Calculated properties

DFT-r2SCAN predicts that TaWMo<sub>2</sub> (space group P2/m) (under biaxial strain of +2% in the (001) plane) has a near-Fermi-level density of states (DOS, window half-width ≈ 0.2 eV) of 0.401 states/eV per atom and an avg. Fermi velocity v<sub>F</sub> of 7.385 10⁵ m/s.
DFT (LDA) gives PbSi<sub>7</sub>C<sub>8</sub> (space group P3m1) (uniaxial ε_[0001] = +1.5%, ε<sub>⊥</sub> = 0) an average nearest-neighbor distance of 1.906 angstrom, a minimum first-shell distance around Si of 1.837 angstrom and a longest Si bond length in the first coordination shell of 1.919 angstrom.
DFT (LDA) gives antifluorite Rb2S (space group Fm-3m) a theoretical lowest direct band-gap energy E<sub>dir</sub> of 2.224 eV.
GW (G0W0 from PBE) predicts that Ge<sub>2</sub>Y<sub>2</sub>Te<sub>5</sub> (space group P-3m1) has a theoretical lowest direct band-gap energy E<sub>dir</sub> of 1.302 eV.
DFT-PBEsol predicts that EuPdCdCu (space group F-43m) has an enthalpy of formation of -0.3 eV atom⁻¹.
DFT (LDA) predicts that HfMoTe<sub>4</sub> (space group Pmn2<sub>1</sub>) (remark: doubtful: it includes the strain energy of another functional's geometry) has an enthalpy of formation of -0.4 eV atom⁻¹.
r2SCAN+rVV10 gives TiSn<sub>3</sub>S<sub>3</sub>Se<sub>5</sub> (space group P3m1) (remark: doubtful: it includes the strain energy of another functional's geometry) an enthalpy of formation of -0.7 eV atom⁻¹.
DFT-PBE predicts that Ag<sub>3</sub>Cu<sub>3</sub>Sn<sub>2</sub> (space group Pmm2) (under biaxial strain of +2% in the (001) plane) has a near-Fermi-level density of states (DOS, window half-width ≈ 0.2 eV) of 0.249 states/eV per atom.
DFT-PBE predicts that Mn3Sn (space group I4/mmm) (+1.2% biaxial strain in the (001) plane) has a magnetic moment per atom of 0.2 μB/atom.
DFT-PBEsol predicts that CaZnO2 (space group R3m) has a lowest zone-center optical phonon frequency (negative if imaginary) of 85.65 cm^-1, an orientationally averaged electronic relative permittivity ε<sub>r</sub>,∞ of 4.217 and a mean long-wavelength refractive index of 2.053.
r2SCAN+rVV10 predicts that Ti<sub>4</sub>O<sub>5</sub> (space group I4/m) (remark: doubtful: it includes the strain energy of another functional's geometry) has an enthalpy of formation of -3.0 eV atom⁻¹.
DFT (LDA) predicts that antiperovskite Gd<sub>3</sub>AlC (under biaxial strain of -0.5% in the (001) plane) has a near-Fermi-level density of states (DOS, window half-width ≈ 0.2 eV) of 0.530 states/eV per atom, a spin polarisation in the vicinity of the Fermi level of -16.51 % and a largest atomic spin magnetic moment of 6.954 μ_B.